Mo3Al (111) in Pm-3n, cubic, outer planes as cut: Al/Mo3/Al/Mo3 at depths of 0.0/0.7/1.4/2.1 Å by RPBE//rev-vdW-DF2 (remark: not checked against measurements) => work function 4.08 eV
WSi2 (tungsten disilicide), (210) face, C11b structure, unreconstructed, vicinal to (110) by PBEsol (remark: not checked against measurements) => work function 4.71 eV
RhSi (rhodium silicide) in Pnma, orthorhombic, (102) face, outer planes as cut: Rh/Si/RhSi/Si at depths of 0.0/0.1/0.5/0.8 Å, axes: 5.6 × 3.1 × 6.4 Å by optB88-vdW//rev-vdW-DF2 (remark: not checked against measurements) => work function 5.05 eV
clean RuAl(110) by RPBE on r²SCAN+rVV10 geometries => work function 4.58 eV
TiN (titanium mononitride) in Fm-3m, cubic, (301) face, unreconstructed, vicinal to (100) by RPBE on rescaled PBEsol geometries (remark: not checked against measurements) => work function 2.80 eV [measured: TiN (Fm-3m): work function 4.5 eV]
NiSi (nickel monosilicide) in Pnma, orthorhombic, (201) face, outer planes as cut: Si/Ni/Ni/Si at depths of 0.0/0.1/0.9/1.0 Å, axes: 5.2 × 3.4 × 5.6 Å by rev-vdW-DF2 (remark: not checked against measurements) => work function 5.10 eV [measured: NiSi (Pnma): work function 4.82 eV]
Al3Ta in I4/mmm, (102) surface, axes: 3.8 × 3.8 × 8.6 Å by rev-vdW-DF2 (remark: not checked against measurements) => work function 4.36 eV [measured: Al3Ta (phase not stated): work function 3 eV (1500 K, approximate)]
bare Au(111) by RPBE on r²SCAN+rVV10 geometries (remark: the real surface's full reconstruction is left out) => work function 4.98 eV
Rh2Si in Pnma, (101) surface, outer planes as cut: Rh/Rh/Rh/Si at depths of 0.0/0.2/0.4/0.7 Å, number 2 by rising energy of 2 such terminations, which differ deeper down, axes: 5.5 × 3.9 × 7.4 Å by rev-vdW-DF2 (remark: not checked against measurements) => work function 4.99 eV
PtSi (platinum silicide) in Pnma, orthorhombic, (102) face, outer planes as cut: Pt/Si/Pt/Si at depths of 0.0/0.6/0.7/1.0 Å, axes: 5.7 × 3.6 × 6.0 Å by optB88-vdW//rev-vdW-DF2 (remark: not checked against measurements) => work function 5.01 eV [measured: PtSi (Pnma): work function 5.4 eV (approximate mid-value of reported values)]
CoSi2 (cobalt disilicide) in Fm-3m, cubic, (211) face by rev-vdW-DF2 (remark: not checked against measurements) => work function 5.00 eV [measured: CoSi2 (Fm-3m): work function 4.62 eV (polycrystal)]
ZrSi2 (zirconium disilicide) in Cmcm, orthorhombic, (021) face, outer planes as cut: Si/Si/Si/Si at depths of 0.0/0.4/1.3/1.6 Å, axes: 3.7 × 14.8 × 3.7 Å by optB88-vdW//rev-vdW-DF2 (remark: not checked against measurements; the surface reconstructs far from this termination) => work function 4.94 eV [measured: ZrSi2 (Cmcm): work function 3.95 eV]